Simulation summary

[r2SCAN+rVV10] bare β-Si3N4(0001), surface Si atom (bonded to 3 N, and to F of the adsorbate; 0.2 Å below the adsorbate-free surface's top heavy atom; one of 3 alike) beside reacted WF6 (split into F4W (on N and Si) and 2 × F (on Si)), coverage 0.67 per nm² (remark: the surface is metastable, as it has a lower form; other products may be lower): shortest bond length Si-N = 1.69 Å, longest bond length Si-N = 1.73 Å, bond length Si-F (to the adsorbate) = 1.59 Å
[r2SCAN+rVV10] SiO2 (amorphous, 4.1 surface OH per nm²), Si atom (in a molecule with no bond to the surface; bonded to 2 N and 2 C) of intact adsorbed SiMe2(NMe2)2, adsorbed at a surface density of 0.69 × 10¹⁴ per cm² (remark: one small patch, and a learned potential made the glass; the surface is metastable, as it has a lower form): shortest bond length Si-N = 1.76 Å, longest bond length Si-N = 1.77 Å, bond length Si-C = 1.86 Å, height above the adsorbate-free surface's top heavy atom = 2.1 Å